Computed values

r2SCAN+rVV10 predicts that a CuInP2S6-type CuBiP2S6 monolayer (uniform polarization reversal at fixed lattice, starting with the dipole pointing up, s is the path length over all atoms) (remark: not checked against measurements) has a mobile cation height relative to the layer center, up positive, at s = 0.3 Å of 1.11 Å, a mobile cation height relative to the layer center, up positive, at s = 0.69 Å of 0.78 Å, a mobile cation height relative to the layer center, up positive, at s = 0.99 Å of 0.55 Å, a mobile cation height relative to the layer center, up positive, at s = 1.39 Å of 0.33 Å, a mobile cation height relative to the layer center, up positive, at s = 1.73 Å of 0.18 Å and a mobile cation height relative to the layer center, up positive, at s = 2.01 Å of 0.00 Å.